Calculated properties

compound; symmetry; case; functional; remark; result
Ag4WTe4; P-3m1, no. 164; -; r2SCAN+rVV10; -; "ρ_calc 8.52 g/cm^3; energy relative to the most stable decomposition products 217 meV atom⁻¹; cohesion energy 3.33 eV atom⁻¹; electronic density of states at the Fermi level N(EF) 0.42 per eV per atom"
(0001) CaScCCl surface; P6_3mc, no. 186; -; DFT-r2SCAN; may be polar; surface energy 0.6 J m⁻²
CaRuSb2Te6; Pm, no. 6; -; DFT-r2SCAN; -; mean atomic volume 34 Å^3/atom
Fe2CuAuP2; Cm, no. 8; -; r2SCAN+rVV10; -; mean atomic volume 13 Å^3/atom
Mn4Rh2Cu2N; I4/mmm; -; DFT-r2SCAN; -; incompressibility 156 GPa
Ag4CoS3; P2_1/c, no. 14; -; r2SCAN+rVV10; -; E_form -0.2 eV atom⁻¹
NiSO3·5H2O; P1, no. 1; -; r2SCAN+rVV10; the magnetic order is undecided; "largest atom-resolved magnetic moment 1.69 Bohr magnetons; net magnetization 0.15 T; FM stabilisation energy against the most favourable competing order 0.0 meV per magnetic atom"
LiNi8Si2; Immm, no. 71; u: 8.4, double counting: fixed, bands: pbesol, kelvin: 600; PBEsol+DMFT at 600 K with U = 8.4 eV and a fixed double counting, paramagnetic; -; "DMFT-calculated electronic gap of the paramagnet 0.0 eV; m*/m_band (DMFT) 1.53; linear specific-heat coefficient γ (DMFT, per f.u.) 25.9 mJ/(mol K²); largest persistent on-site moment along one axis in the paramagnetic DMFT solution 0.15 Bohr magnetons; maximum root-mean-square z component of the instantaneous local moment in DMFT 1.00 Bohr magnetons"